DFT results

Task: estimate the PET-OMat-S (machine-learned potential) result for YScFe2CGe2 (Cm).
Answer: frequency of the lowest Γ-point optical mode (negative values denote imaginary frequencies) 115.2 cm-1

Task: estimate the SevenNet-0 (machine-learned potential) result for rhombohedral AlCuAg$_{2}$Sc$_{4}$ (R-3m, no. 166).
Answer: frequency of the lowest Γ-point optical mode (negative values denote imaginary frequencies) 54.83 cm-1

Q: What does MACE-MPA-0 (machine-learned potential) give for rhombohedral BiScO$_{2}$ (R-3m, no. 166)?
A: The frequency of the lowest Γ-point optical mode (negative values denote imaginary frequencies) is 71.74 cm-1.

Task: estimate the SevenNet-0 (machine-learned potential) result for Tl2Cu2ZrSe4 (C2/m).
Answer: frequency of the lowest Γ-point optical mode (negative values denote imaginary frequencies) 23.86 cm-1

Q: What does PET-MAD-S 1.6 (machine-learned potential) give for tetragonal Au$_{2}$Ba$_{2}$STeF$_{2}$ (P4mm, no. 99)?
A: The frequency of the lowest Γ-point optical mode (negative values denote imaginary frequencies) is -67.49 cm-1.

Task: estimate the MACE-MPA-0 (machine-learned potential) result for cubic PbAlNi (F-43m, no. 216).
Answer: frequency of the lowest Γ-point optical mode (negative values denote imaginary frequencies) 163.4 cm-1

Q: What does PET-OMAD-S (machine-learned potential) give for monoclinic ordered AgAlSe$_{0.5}$S$_{1.5}$ (C2/m, no. 12)?
A: The frequency of the lowest Γ-point optical mode (negative values denote imaginary frequencies) is 10.43 cm-1.

Task: estimate the PET-OMAD-S (machine-learned potential) result for tetragonal Zn$_{8}$Mg (I4/mmm, no. 139).
Answer: frequency of the lowest Γ-point optical mode (negative values denote imaginary frequencies) 56.37 cm-1

Q: What does vdW-DF3-opt2 give for tetragonal SrS$_{3}$ (P-42$_{1}$m, no. 113)?
A: The frequency of the lowest Γ-point optical mode (negative values denote imaginary frequencies) is 90.59 cm-1.

Task: estimate the PET-OMat-S (machine-learned potential) result for TaPt2Al2Ge (I4/mmm).
Answer: frequency of the lowest Γ-point optical mode (negative values denote imaginary frequencies) -41.43 cm-1

Task: estimate the PET-OMat-S (machine-learned potential) result for tetragonal Cu$_{2}$RhIrMo$_{4}$ (P4/mmm, no. 123).
Answer: frequency of the lowest Γ-point optical mode (negative values denote imaginary frequencies) 103.1 cm-1

Task: estimate the MACE-MPA-0 (machine-learned potential) result for MgYRh2Ga2 (P-3m1).
Answer: frequency of the lowest Γ-point optical mode (negative values denote imaginary frequencies) 93.08 cm-1